DFT (r2SCAN) gives Sc3PtGa5 (space group P-62m) a mean atomic volume of 17.4 Å3/atom.